When the Bi_Si defect in low quartz (SiO₂) (charge 0, spin 1/2, about C1 symmetry, nucleus: Bi with 4 O at 2.02 to 2.11 Å, part of the defect, 2.11 Å from the atom with the most spin) is calculated with DFT-HSE06 (remark: the isotropic part lacks core polarization), the ²⁰⁹Bi hyperfine coupling, principal component smallest in absolute value is 22086 MHz, the ²⁰⁹Bi hyperfine tensor eigenvalue middle in magnitude is 22231 MHz and the bismuth-209 hyperfine principal value, largest by magnitude is 22351 MHz.

When the (Bi_Si + V_Si) complex in diamond cubic Si (Fd3̄m) (charge -1, spin 1, about C3v symmetry, nucleus: Bi with 3 Si at 2.71 Å, part of the defect, 3.27 Å from the atom with the most spin) is calculated with DFT-HSE06 (remark: rough, as it's sensitive to the k-mesh; the isotropic part lacks core polarization), the ²⁰⁹Bi hyperfine coupling, principal component smallest in absolute value is 3.66 MHz, the ²⁰⁹Bi hyperfine tensor eigenvalue middle in magnitude is -15.9 MHz and the bismuth-209 hyperfine principal value, largest by magnitude is -15.9 MHz.